Formula  Symmetry  System  Theory  Remark  Result
Cr3 N4 Ti1  Pm-3m, #221  -  r²SCAN  not the ground state  single-crystal elastic constant C44 171.7 GPa; maximum site-projected spin moment 2.783 Bohr magnetons; ν (Hill average) 0.214; longitudinal acoustic velocity (polycrystalline average) 9.545 km s⁻¹; shear sound speed (polycrystalline) 5.758 km s⁻¹; elastic Debye temperature θ_D 904.2 K
zirconium pentatelluride (ZrTe5)  Cmcm, #63  -  PET-MAD-S 1.6 (machine-learned potential)  doubtful: it includes the strain energy of another functional's geometry  heat of formation -0.58 eV/atom
Ba2Ge2S3Se3  C2/m  -  LDA  -  D(E) averaged from about 0.2 eV below to about 0.2 eV above E_F 0.202 states/eV per atom
Hf2 Se3 Te1  P3m1, #156  -  r2SCAN+D3(BJ)  -  density 7.531 g/cc; average nearest-neighbor distance 2.716 Å; lattice parameter a 3.705 Å; lattice parameter c 13.38 Å; average of the 6 shortest interatomic distances from the Hf site 2.736 Å
TaP  P-6m2  -0.75% biaxial strain in the (11-20) plane  GGA-PBE  -  D(E) averaged from about 0.2 eV below to about 0.2 eV above E_F 0.152 states/eV per atom; mean Fermi speed 4.081 10⁵ m/s; energy relative to the unstrained structure 2.273 meV/atom; direction-averaged in-plane stress σ_ip (positive for tension) -2.978 GPa
Zn3H4O5  P-3m1  -  GW (G₀W₀@PBE)  -  computed lowest direct band-gap energy E_dir 3.498 eV
platinum disulfide (PtS2)  P-3m1, #164  ε_[1-100] = +3%, uniaxial  LDA  -  energy relative to the unstrained structure 8.783 meV/atom; uniaxial tensile stress (negative in compression) 5.848 GPa
CdZnO2  P-4m2  +0.75% uniaxial strain along [100]  revPBE+D3  -  volume 14.6 Å3/atom
Bi1 O2 Sc1 Te1  I4mm, #107  -  GGA-PBE  -  heat of formation -1.79 eV/atom
ThCr2Si2-type BaCo2As2  I4/mmm, #139  -  GGA-PBE  -  net magnetization 0.20 μB/atom
Pb1 Te2 Zn1  R3m, #160  -  r²SCAN  -  computed energy band gap 0.63 eV
Al2 N3 Y1  Immm, #71  keeping the YSc2N3 lattice  PET-OMAD-S (machine-learned potential)  without LO-TO splitting  top zone-centre optical mode 509 cm^-1